crystal, space group, theory, volume [A^3/atom]
ordered Hf₀.₂₅Ti₁.₇₅N, No. 44, GFN1-xTB (tight binding), 13